Simulation summary

Within r2SCAN+rVV10, Cs3TeO4F [P-43m] is found to have a ΔH$_f$ of -1.86 eV per atom.
intermetallic La$_5$Au$_4$Zn [No. 123] was studied in r2SCAN meta-GGA, where its ΔH$_f$ equals -0.74 eV per atom.
Within r2SCAN meta-GGA, intermetallic Fe$_2$Pd$_4$Pt$_3$ [No. 12] is found to have a ΔH$_f$ of -0.18 eV per atom.
Within r2SCAN+rVV10, C$_{12}$H$_{10}$N$_2$NiO$_4$ [No. 15] is found to have a ΔH$_f$ of -0.31 eV per atom.
Within r2SCAN meta-GGA, the manganese cobalt rhodium arsenide Mn$_3$CoRh$_2$As$_3$ [No. 38] is found to have a ΔH$_f$ of -0.44 eV per atom.
Within r2SCAN meta-GGA, the lanthanum yttrium iridium germanide LaYIr$_2$Ge$_4$ [No. 71] is found to have a ΔH$_f$ of -0.90 eV per atom.
Measurements on H2SO4 (phase not stated) find a formation enthalpy of -193.1 kcal/mol, or -1.196 eV/atom (from rhombic sulfur and gaseous elements). sulfuric acid (H$_2$SO$_4$) [No. 14] was studied in r2SCAN+rVV10, where its ΔH$_f$ equals -1.23 eV per atom.
the rubidium magnesium zinc chloride RbMgZnCl$_5$ [No. 15] was studied in r2SCAN+rVV10, where its ΔH$_f$ equals -1.96 eV per atom.